At the vdW-DF level, a (001)-oriented film of Ir (approximately 10 Å thick, with Co on the outermost Ir sites) shows a theoretical E_gap of 0.00 eV.
At the PBE level, a neutral O interstitial in CdZnIn4O8 in F-43m (28-atom cell) (remark: doubtful) shows a theoretical max. energy gap near EF of 0.396 eV.
According to PBEsol, a sheet of CoCl2 has a maximum atom-resolved spin moment of 2.509 Bohr magnetons.
At the PBEsol level, PtAu3Ag in P1 shows an E_f of -0.01 eV atom⁻¹.
At the PET-OMat-S (machine-learned potential) level, Al at the Si position (AlSi) in MoSiC2 in P63mc (1 of 8 replaced) shows a substitution energy of 0.34 eV.
According to RPBE, the TiTa (010) surface in Cmmm (t_film = 13.7 Å) has a N(E) within ~0.2 eV of EF of 1.713 states/eV per atom.
According to r2SCAN, ordered ZrSe1.5S0.5 in P21 (remark: doubtful) has a direction-averaged hole mass mh (harmonic mean) of 0.470 m_0.
Experiment gives TiN (Fm-3m) a work function of 3.9 eV (device electrode). At the PBE level, the (110) surface plane of osbornite (TiN) (t_film = 7.5 Å) shows a workfunction of 3.08 eV.
At the PBE0@PBE level, the β-Si3N4 (0001) surface (t_film = 4.4 Å) shows an ionization energy of 7.13 eV.
At the optB86b-vdW level, S at the N position (SN) (site 4 of 6) in Al3B5N8 in Cm (1 of 16 replaced) shows a total spin moment ms of the cell of 0.997 Bohr magnetons and a maximum atom-resolved spin moment of 0.210 Bohr magnetons.
In the lab, In2O3 (Ia-3) shows an ionisation energy of 8.15 eV. According to AM05, the In2O3 (0001) surface in P3121 (t_film = 9.8 Å) has an ionization energy of 6.72 eV.
According to r2SCAN, the GaAl2P2As (100) surface in Imm2 (t_film = 11.7 Å) (remark: doubtful: it includes the strain energy of another functional's geometry) has a specific surface energy of 0.94 J/m².
At the HSEsol level, the In2GaAs3 (100) surface in I-4m2 (t_film = 8.4 Å) shows a theoretical Eg (direct) of 1.503 eV.
According to PET-MAD-S 1.6+D3(BJ) (machine-learned potential), As at the S position (AsS) (next to 1 Hf and 2 Zr) in ordered Hf0.5Zr0.5S2 in P2/m (biaxial strain: +2%, strain plane: (100) ({0001} in the hexagonal basis), doping level: 1 in 16) has a substitution energy of 2.74 eV.
At the LDA level, AuCu2AsSe4 in P-42m shows a N(E) within ~0.4 eV of EF of 0.553 states/eV per atom.
According to rev-vdW-DF2, As substituting for Se in WMoSe2Te2 in P-6m2 (1 in 8) has a unit cell dimension a of 3.422 angstrom, a length of lattice vector c of 13.38 angstrom, an average distance from the dopant site to its 3 nearest neighbors of 2.559 angstrom and a relative change in mean atomic volume of -1.101 %.
At the WC level, a neutral Sb vacancy (VSb) in AlSb in I-4m2 ((001) biaxial strain ε = +1.6%, 54-atom cell, Al-rich limit) (remark: doubtful: it includes the strain energy of another functional's geometry) shows an E_form of 3.18 eV.
At the PBEsol level, the NiVTe4 (010) surface in P21/m (t_film = 7.2 Å) shows an average distance from each atom to its closest neighbor of 2.490 angstrom, a slab thickness between the outermost nuclei of 5.815 angstrom and a shortest nearest-neighbor distance of 2.405 angstrom.
At the PBEsol level, a neutral Ge vacancy (VGe) (site 2 of 5) in Si2Ge5C in P3m1 (simulation box of 32 atoms) shows a mean outward displacement of first-shell atoms from the defect site of -0.454 angstrom and a maximum host-atom displacement of 0.486 angstrom.
At the vdW-DF-cx level, the ordered In0.5Ga0.5As0.5Sb0.5 (11-20) surface in P3m1 (t_film = 6.5 Å) (remark: doubtful: it includes the strain energy of another functional's geometry) shows a specific surface energy of 0.57 J/m².
According to PBEsol, the Ga2NP (11-20) surface in P3m1 (t_film = 3.6 Å) has a theoretical E_gap of 2.26 eV.
At the r2SCAN+SOC level, the B1 HfN (001) surface (t_film = 18.2 Å) shows a N(E) within ~0.2 eV of EF of 0.288 states/eV per atom.
According to LDA, an ultrathin sheet of Al3BN4 has an E_vac − E_CBM of 2.62 eV.
At the PBEsol level, a neutral H interstitial (H_i) in W2C in P-31m (tungsten-rich, 27 atoms/cell) shows an E_form of 0.31 eV.
At the PBE level, the hexagonal LiO (11-20) surface (t_film = 7.9 Å) shows an ionization energy of 4.54 eV.
According to PBEsol, a neutral Zr vacancy (VZr) (next to 2 C and 4 N) in Zr4CN3 in C2/m (simulation box of 32 atoms) has a N(E) within ~0.4 eV of EF of 0.272 states/eV per atom.
According to rev-vdW-DF2, As at the S position (AsS) (next to 2 Pt and 1 Sn) in SnPtS4 in C2/m (1 of 24 replaced) (remark: doubtful) has a total spin moment ms of the cell of 0.166 Bohr magnetons and a maximum atom-resolved spin moment of 0.021 Bohr magnetons.
At the PBEsol level, FeB-type YPt shows an average volume per atom of 21.4 A^3/atom.
According to PBE, the (11-20) surface of GaAlN2 in P3m1 (6.3 Å film) has an ionization energy of 5.85 eV.
At the PET-MAD-S 1.6 (machine-learned potential) level, YSc2Al3N6 in P2/m shows an average volume per atom of 10.9 A^3/atom.
At the PBEsol level, the HfTaN2 (11-20) surface in P-6m2 (t_film = 9.0 Å) shows a workfunction of 4.16 eV.
According to MACE-MPA-0 (machine-learned potential), HfTiNO in R3m has a compression modulus of 204 GPa.